A thin (100)-oriented layer of Al₂O₃ (alumina) (slab thickness of about 12 Å) was studied in PBEsol, where its ionization energy equals 7.0 eV.

Within HSE06@PBE, the (010) surface of InGaAl2N4 [Cm] (4.8 Å film) is found to have an ionization energy of 6.1 eV.

The (112̄0) surface plane of ordered Sn₀.₂₅Si₀.₇₅ [P3m1] (H-passivated thin film, t = 4.1 Å) was studied in PBE, where its ionization energy equals 5.5 eV.

Within PBE+D3(BJ), a two-dimensional crystal of 6H-cadmium iodide [P3̄m1] (1 layer thick) is found to have an ionization energy of 6.3 eV.

A two-dimensional crystal of GeSb₂Se₂Te₂ [R3m] (1 layer thick) was studied in rev-vdW-DF2 (remark: doubtful), where its ionization energy equals 5.9 eV.

The (010) surface plane of Si₂GeN₄ [P2₁/m] (4.4 Å thin film) was studied in PBEsol, where its ionization energy equals 5.9 eV.

The (001) surface plane of stishovite (silica) [P4₂/mnm] (4.0 Å thin film) was studied in RPBE, where its ionization energy equals 6.8 eV. Experiment gives SiO2 (amorphous) an ionisation energy of 9.4 eV.

The (112̄0) surface plane of GaAuPAs [R3m] (5.8 Å thin film) was studied in PBEsol, where its ionization energy equals 5.1 eV.

The (001) surface plane of potassium sodium telluride (KNaTe) [Pnma] (18.7 Å thin film) was studied in PBEsol+D3(BJ), where its ionization energy equals 3.6 eV.

The (001) surface of KO4Br [I41/a] (13.0 Å film) was studied in RPBE, where its ionization energy equals 7.2 eV.

Within PBEsol, the (001) surface plane of m-hafnium oxide (10.3 Å thin film) is found to have an ionization energy of 7.1 eV.

Within rVV10, the (112̄0) surface plane of SnPbSSe [R3m] (10.5 Å thin film) is found to have an ionization energy of 4.4 eV.